First-principles data

formula, system, theory, remark, result
gaseous PPhCl, name: chloro(phenyl)phosphorus, ωB97M-V//ωB97X-D3(BJ), not checked against measurements, adiabatic ionization potential 7.41 eV
gaseous ZnEt(nPr), name: ethyl(propyl)zinc, PBE0-D3(BJ)//ωB97X-D3(BJ), not checked against measurements, adiabatic ionization potential 7.85 eV
gaseous WF5(NEtMe), name: (ethylmethylamido)pentafluorotungsten, PBE0-D3(BJ)//ωB97X-D3(BJ), not checked against measurements; the ion is at best metastable, adiabatic ionization potential 8.95 eV
gaseous CI3, name: triiodomethyl radical, r2SCAN-D4//ωB97X-D3(BJ), -, adiabatic ionization potential 7.43 eV
gaseous Rh(NH2)2, name: diamidorhodium, r2SCAN-D4//ωB97X-D3(BJ), not checked against measurements; a ground state's spin is unsure, adiabatic ionization potential 7.51 eV; adiabatic electron affinity (AEA) 1.17 eV; VDE of the anion 1.33 eV
gaseous VS2, name: vanadium disulfide, CCSD(T)//ωB97X-D3(BJ), not checked against measurements; a large triples correction; spin-contaminated, adiabatic IE with rearrangement upon ionization 8.16 eV
gaseous Zn(CF3)2, name: bis(trifluoromethyl)zinc, r2SCAN-D4//ωB97X-D3(BJ), not checked against measurements, adiabatic ionization potential 9.87 eV; adiabatic electron affinity (AEA) 1.06 eV; VDE of the anion 2.22 eV
gaseous GaMe2(nPr), name: dimethyl(propyl)gallium, ωB97M-V//ωB97X-D3(BJ), not checked against measurements, adiabatic ionization potential 8.04 eV
gaseous RuCp, name: (cyclopentadienyl)ruthenium, r2SCAN-D4//ωB97X-D3(BJ), not checked against measurements, adiabatic ionization potential 5.74 eV; vertical electron affinity 0.61 eV
gaseous ReMe, name: methylrhenium, ωB97M-V//ωB97X-D3(BJ), not checked against measurements, adiabatic ionization potential 7.29 eV; vertical electron affinity 0.39 eV; adiabatic electron affinity (AEA) 0.52 eV; VDE of the anion 0.69 eV
gaseous ZnCl2(AsH3), name: (arsine)dichlorozinc, r2SCAN-D4//ωB97X-D3(BJ), not checked against measurements; DFT may falsely share the charge between the ion's pieces, adiabatic ionization energy (cation is a weakly bound complex of fragments) 9.36 eV
gaseous c-C4F8O, name: octafluorotetrahydrofuran, ωB97M-V//ωB97X-D3(BJ), -, adiabatic ionization potential 11.78 eV
gaseous CH2NH2, name: aminomethyl radical, r2SCAN-D4//ωB97X-D3(BJ), -, adiabatic ionization potential 6.46 eV
gaseous SiMe(iBu), name: isobutyl(methyl)silicon, ωB97M-V//ωB97X-D3(BJ), not checked against measurements, adiabatic ionization potential 7.42 eV
gaseous ZrCl3I, name: trichloroiodozirconium, CCSD(T)//ωB97X-D3(BJ), not checked against measurements, adiabatic ionization potential 9.88 eV; adiabatic electron affinity (AEA) 1.71 eV
gaseous InPh, name: phenylindium, ωB97M-V//ωB97X-D3(BJ), not checked against measurements, adiabatic ionization potential 7.35 eV